BLYP predicts that Sr₂Ag₂ZrSe₂S₃ in C2/m, #12 (remark: doubtful: it includes the strain energy of another functional's geometry) has an energy relative to the composition-weighted average of Sr₂Ag₂ZrS₅ and Sr₂Ag₂ZrSe₅ in their C2/m forms of 14.46 meV atom⁻¹.